Simulation summary

single Mo adatom on Cu(100) with Mg in a quarter of its top layer
functional: transition-state theory on PBEsol with r2SCAN+rVV10's prefactor
remark: not checked against measurements; the adatom is metastable, as it's lower once it enters or rearranges the surface; the added element's arrangement is assumed; the prefactor is assumed, and may be tenfold off
per-path rate constant for adatom exchange with a surface atom at 25 °C: 4.2 s⁻¹
per-path rate constant for adatom exchange with a surface atom at 100 °C: 1000 s⁻¹
per-path rate constant for adatom exchange with a surface atom at 250 °C: 520000 s⁻¹
per-path rate constant for adatom exchange with a surface atom at 400 °C: 1.7e+07 s⁻¹